Simulation summary

Calculations on triclinic LiSrAl3N4 (space group P-1) with PBE0 yield an atomic volume of 11.4 Å^3/atom.